DFT results

Pb6S3SeTe2 (space group C2/m); PET-OMat-S (machine-learned potential); compression modulus 46 GPa
N2NbY (space group P63/mmc), +1.5% isotropic strain within the (0001) plane; HISS; lowest q = 0 optical phonon frequency ν_opt (minus sign if imaginary) 120.0 cm-1
Ru2SiV (space group Fm-3m), external pressure of 2.5 GPa; DFT-PBEsol (remark: not the ground state); net spin moment 0.21 μ_B/atom
ZrSSe (space group C2/m); RPA@r2SCAN; formation enthalpy -1.65 eV atom⁻¹
H2Rb2Te (space group C2/c), ε_biax = +1.6% in the (100) plane, all other strains zero; DFT-PBEsol (remark: without LO-TO splitting); highest optical phonon frequency at Γ 4059 cm-1
AgAl3As2Te2 (space group P-4m2), +1.6% isotropic strain within the (100) plane; DFT-PBEsol; lowest q = 0 optical phonon frequency ν_opt (minus sign if imaginary) 33.12 cm-1
GaHf2Mn3 (space group R-3m); PET-OMat-S (machine-learned potential); compression modulus 153 GPa
AgGaCl3Br (space group P1); DFT (LDA); electron effective mass 0.38 m_0
NiO6SeSr (space group P312), external pressure of 4 GPa; DFT (LDA) (remark: doubtful); ε(0) 10.4
AsBi3Cd4K2Na2 (space group I4mm); LAK (remark: doubtful: it includes the strain energy of another functional's geometry); formation enthalpy -0.34 eV atom⁻¹
InLiSe2 (space group I41/amd); MS2; electron effective mass 0.46 m_0
LiRbSe (space group P4/nmm), in the unit cell of KLiSe; DFT-PBEsol; G_VRH 16.00 GPa; VRH Young's modulus 41.69 GPa; second-order elastic constant C11 61.49 GPa; second-order elastic constant C12 18.03 GPa; second-order elastic constant C13 25.81 GPa
F2O (space group I41/amd), external pressure of 2 GPa; HSE06+D3 (remark: doubtful: two programs disagree under rVV10); a 6.878 Å; c-axis lattice parameter 7.189 Å; mean NN distance 1.390 Å; distance from fluorine to the closest atom in its first coordination shell 1.390 Å; maximum distance from F to its first-shell neighbors 1.390 Å; ΔV/V -17.96 %
Ba3HfO9SnZr (space group P3m1); mBJ; computed minimum direct band gap 5.294 eV
CuPdTi2 (space group P4/mmm); MACE-MPA-0 (machine-learned potential) (remark: doubtful: it relaxed to a cell whose proportions differ from the given one's by over 8%); volume 15.2 Å³ per atom
Na2Se4SnZr (space group P2/m); hybrid DFT (HSE06); volume 25.0 Å³ per atom
FeMnRu4Ta2 (space group I4/mmm); hybrid DFT (HSE06); formation enthalpy -0.48 eV atom⁻¹
L12 NiAu3 (space group Pm-3m); revTPSS; volume 15.4 Å³ per atom
AlO4V (space group P2/c), external pressure of 3 GPa; DFT-PBEsol; computed band gap 1.54 eV
AlRh2Zn (space group P4/mmm); DFT-PBEsol; electronic density of states near the Fermi level (within about 0.2 eV) 0.269 states/eV per atom; Fermi velocity averaged over the Fermi surface 7.387 10⁵ m/s; G_VRH 104.4 GPa; VRH Young's modulus 268.2 GPa; second-order elastic constant C11 325.7 GPa; second-order elastic constant C12 148.7 GPa
LaTe2 (space group C2/m); DFT-PBEsol (remark: without LO-TO splitting); highest optical phonon frequency at Γ 150 cm-1
HfSiGe2O8 (space group P2/m); hybrid DFT (HSE06); computed band gap 3.69 eV
N4TaTi2Zr (space group P2/m); DFT-PBEsol; volume 10.2 Å³ per atom
SiGe3S4Se4 (space group P1); r2SCAN+D3(BJ)-ATM; hole conductivity effective mass (directional harmonic mean) 1.024 m_0